## RuPr3Ge2 (Pnma)
PBEsol results
V/N: 24.8 Å³ per atom

## SnMg2GeP4 (I-4)
r2SCAN results
ΔH_f: -0.40 eV atom⁻¹

## ZnBaGeSe4 (Ama2)
r²SCAN, for one domain at 0 K results
magnitude of the longitudinal piezoelectric coefficient d_33 along c: 0.0 pC/N

## Zn2MgSe3 (Cmc21), temperature: 300
derived from AMSET without the carriers' screening of phonons (r²SCAN's bands fitted to HSE06's, with spin-orbit coupling), and from the phonons' Boltzmann equation (r²SCAN+rVV10) results
peak n-type ZT at 900 K with the lattice thermal conductivity scaled from 300 K: 0.12

## Zn4Ni3Li2 (P-3m1)
r2SCAN results
shear modulus of elasticity: 42 GPa
modulus of elasticity: 110 GPa

## Sr2Si5N8 (Pmn21)
r2SCAN results
computed direct band gap: 3.76 eV
observed: optical gap = 4.4 eV (approximate, reflection spectrum)

## Al8SiO14 (Pmc21)
harmonic phonons in HSE06 (as a correction to r²SCAN's) results
mean phonon wavenumber at the HSE06 level: 505 cm⁻¹
HSE06 zero-point energy: 93.9 meV per atom
minimum phonon frequency over cell-doubling q-points from HSE06 (negative values denote imaginary frequencies): 32 cm⁻¹
HSE06 maximum phonon frequency ω_max: 1091 cm⁻¹
HSE06 rms displacement of O along one axis at 0 K: 0.0521 Å
average O force constant calculated with the HSE06 hybrid functional: 323 N/m

## ZnPtGe (F-43m), (110)-oriented surface
r2SCAN results
γ_surf: 1.05 J m-2

## ZnInAsTe (R3m)
r²SCAN's bands fitted to HSE06's (with spin-orbit coupling) results
E_CBM − E_VBM of the bands used (HSE06+SOC): 0.94 eV

## Cr2AgTe4 (Fd-3m), (111)-oriented surface
r2SCAN results
γ_surf: 0.59 J m-2

## Zr4Pd2N (Fd-3m)
r2SCAN results
ΔH_f: -1.01 eV atom⁻¹

## WTa4 (I4/m), (121)-oriented surface
PBEsol results
work function: 4.82 eV

## ZnPt3Hf2 (P4mm)
r2SCAN results
ΔH_f: -1.05 eV atom⁻¹

## In5Y3O12 (Ia-3d)
r²SCANh results
computed direct band gap: 3.34 eV
ρ_calc: 6.29 g cm⁻³
decomposition energy (negative if stable): 105 meV per atom

## SrGeTeO6 (P312), (10-12)-oriented surface
r2SCAN results
remark: may be polar
γ_surf: 1.07 J m-2

## CaSr4O5 (C2/m), (31-2)-oriented surface
r2SCAN results
γ_surf: 0.63 J m-2

## Gd2ICl5 (Pm)
HSE06+D3 results
remark: without scattering by spins
lattice contribution to the a-axis thermal conductivity at 300 K (HSE06 + BTE): 0.97 W/(m K)
bb component of the lattice thermal conductivity tensor at 300 K (BTE with HSE06 force constants): 2.08 W/(m K)
phonon thermal conductivity along c at 300 K from Boltzmann transport calculations with the HSE06 hybrid functional: 0.90 W/(m K)
BTE-calculated κ_latt in the direction of easiest heat flow at 300 K (DFT-HSE06): 2.08 W/(m K)
average isotopically pure lattice thermal conductivity at 300 K (BTE, HSE06): 1.29 W/(m K)

## Zn3MgSr3 (Imm2), spin-orbit: if heavy
r2SCAN results
e-ph-limited resistivity at 300 K, minimised over current direction: 32.66 uOhm cm
ρ_max/ρ_min over crystal directions: 2.79
r2SCAN Ziman electron-phonon resistivity at 77 K, SOC-corrected where applicable: 10.35 uOhm cm
(1/ρ)(dρ/dT) of the phonon-limited resistivity at 300 K in r2SCAN with any SOC correction: 0.343 % per K
Drude momentum relaxation time of electrons at 300 K in r2SCAN, with any spin-orbit coupling correction included: 7.0 fs
ħω_p (r2SCAN, incl. any SOC correction): 3.82 eV

## BeCu4Y (P-6m2)
r2SCAN results
V/N: 14.0 Å³ per atom

## ScSmSe3 (Pnma)
HSE06 results
ΔH_f: -2.05 eV atom⁻¹

## stibivanite-2O (VSb2O5)
r²SCAN+U, with PBEsol+U's ε∞ results
static relative permittivity: 11.1

## Sn4La10O3 (I4/mmm), wavelength: 555, thickness: 200
PBEsol results
lowest plasma energy E_p over electric-field directions: 2.05 eV
plasma frequency anisotropy ω_p,mid/ω_p,max along the principal axes: 1
reflectance R at λ = 555 nm: 46 %
Q_LSP (−ε′/ε″) at 555 nm: 0.08
CIELAB lightness: 74.5
color coordinate a*: 6

## Sc6Te2S (P21/c)
phonons alone in PBEsol, at 300 K results
electron mean free path at 300 K: 2.3 nm

## Be2Ge2Sb3P (C2)
HSE06 results
computed bandgap energy: 0.58 eV